First-principles data

1. Au2Na4SbAs [#38]: r²SCAN formation energy from the elements -0.56 eV atom⁻¹